{"compound": "Σ17 (223)[1-10] symmetric tilt grain boundary in fluorite NiSi2", "method": "RPBE", "remark": "not checked against measurements; a lower structure may exist; may depend on the cell's size", "grain boundary energy per unit area [J m-2]": 0.741}
{"compound": "Σ51 (772)[1-10] symmetric tilt grain boundary in bcc Nb", "method": "DFT (PBEsol)", "remark": "the same calculation in r2SCAN missed its lab check; may depend on the cell's size", "grain boundary energy per unit area [J m-2]": 1.132}
{"compound": "Σ43 (335)[1-10] symmetric tilt grain boundary in rock-salt TaC", "method": "r2SCAN meta-GGA", "remark": "not checked against measurements", "grain boundary energy per unit area [J m-2]": 2.182, "excess volume per unit area [Å]": 0.21}
{"compound": "Σ25 (534)[11-2] symmetric tilt grain boundary in CsCl-type RuAl", "method": "RPBE", "remark": "not checked against measurements", "grain boundary energy per unit area [J m-2]": 1.233}